At the r2SCAN+rVV10 level, Na₂Tl₃GaBr₆ [C2/m, #12] shows a Ga quadrupolar coupling constant C_Q (absolute value) of 4.29 MHz and a highest nuclear quadrupole resonance frequency of gallium of 2.15 MHz.
According to r2SCAN+rVV10, PbFCl-type SrIF has an I quadrupolar coupling constant C_Q (absolute value) of 78.1 MHz, a highest nuclear quadrupole resonance frequency of iodine of 23.4 MHz, an EFG V_zz (F) of -0.42 ×10²¹ V/m² and an electric field gradient asymmetry η at the fluorine nucleus of 0.00.
According to r2SCAN, LaTaCo [P4/nmm, #129] has a Ta quadrupolar coupling constant C_Q (absolute value) of 1593 MHz, a highest nuclear quadrupole resonance frequency of tantalum of 341 MHz, an EFG V_zz (Co) of -2.93 ×10²¹ V/m², an electric field gradient asymmetry η at the cobalt nucleus of 0.00, a Co quadrupolar coupling constant C_Q (absolute value) of 29.8 MHz and a highest nuclear quadrupole resonance frequency of cobalt of 6.38 MHz.
At the r2SCAN level, ZrMoMn₄ [F-43m, #216] shows a Mo quadrupolar coupling constant C_Q (absolute value) of 0.659 MHz, a highest nuclear quadrupole resonance frequency of molybdenum of 0.185 MHz, an EFG V_zz (Mn) of 1.56 ×10²¹ V/m², an electric field gradient asymmetry η at the manganese nucleus of 0.89, a Mn quadrupolar coupling constant C_Q (absolute value) of 12.4 MHz and a highest nuclear quadrupole resonance frequency of manganese of 3.35 MHz.
At the r2SCAN level, MoCoNi [Imm2, #44] shows a Co quadrupolar coupling constant C_Q (absolute value) of 58.2 MHz, a highest nuclear quadrupole resonance frequency of cobalt of 12.4 MHz, an EFG V_zz (Ni) of -0.76 ×10²¹ V/m², an electric field gradient asymmetry η at the nickel nucleus of 0.62, a Ni quadrupolar coupling constant C_Q (absolute value) of 2.98 MHz and a highest nuclear quadrupole resonance frequency of nickel of 1.58 MHz.
At the r2SCAN+U level, SrCo₂Fe(PO₄)₃ [Imma, #74] shows a Co quadrupolar coupling constant C_Q (absolute value) of 94.6 MHz, a highest nuclear quadrupole resonance frequency of cobalt of 18.8 MHz, an EFG V_zz (Fe) of 8.22 ×10²¹ V/m² and an electric field gradient asymmetry η at the iron nucleus of 0.51.
According to r2SCAN, Pd₅GeBi [P4/mmm, #123] has a Bi quadrupolar coupling constant C_Q (absolute value) of 96.2 MHz and a highest nuclear quadrupole resonance frequency of bismuth of 16.0 MHz.
At the r2SCAN level, Ce₂EuS₂F₄ [I4/mmm, #139] shows a S quadrupolar coupling constant C_Q (absolute value) of 4.01 MHz, a highest nuclear quadrupole resonance frequency of sulfur of 2.01 MHz, an EFG V_zz (F) of -1.80 ×10²¹ V/m² and an electric field gradient asymmetry η at the fluorine nucleus of 0.25.
According to r2SCAN, rhombohedral GdOF has an O quadrupolar coupling constant C_Q (absolute value) of 0.307 MHz, a highest nuclear quadrupole resonance frequency of oxygen of 0.092 MHz, an EFG V_zz (F) of 0.96 ×10²¹ V/m² and an electric field gradient asymmetry η at the fluorine nucleus of 0.00.
According to r2SCAN, BaSr₂F₇ [C2/m, #12] has a Sr quadrupolar coupling constant C_Q (absolute value) of 23.3 MHz and a highest nuclear quadrupole resonance frequency of strontium of 3.87 MHz.
According to r2SCAN, SrCa₂Pd₂Pt₇ [R-3m, #166] has a Ca quadrupolar coupling constant C_Q (absolute value) of 0.334 MHz, a highest nuclear quadrupole resonance frequency of calcium of 0.072 MHz, an EFG V_zz (Pd) of -7.05 ×10²¹ V/m², an electric field gradient asymmetry η at the palladium nucleus of 0.00, a Pd quadrupolar coupling constant C_Q (absolute value) of 112 MHz and a highest nuclear quadrupole resonance frequency of palladium of 33.7 MHz.
According to r2SCAN, LaNiZn [P-62m, #189] has a Zn quadrupolar coupling constant C_Q (absolute value) of 7.06 MHz and a highest nuclear quadrupole resonance frequency of zinc of 2.06 MHz.